HfO2 in #29, hafnium-site aluminum complexed with oxygen-site fluorine (AlHf–FO), charge -1, spin 1/2, on the O site with 3 Hf at a mean 2.10 Å, about C1 symmetry, nucleus: Hf with 7 O at 2.05 to 2.23 Å, 3.42 Å from the atom with the most spin; HSE (remark: hardly checked against measurements for such a metal; this charge is never the stable one; the electron may be partly the host's own; the orbital term is left out, and may be large; the isotropic part lacks core polarization); isotropic ¹⁷⁷Hf hyperfine coupling a 32.6 MHz; axial ¹⁷⁷Hf hyperfine coupling b (A∥ = a + 2b) -0.90 MHz